Calculated properties

| crystal | symmetry | method | mean atomic volume [A^3/atom] |
|---|---|---|---|
| RbAlSiO4 | P63 | DFT-PBE | 15.7 |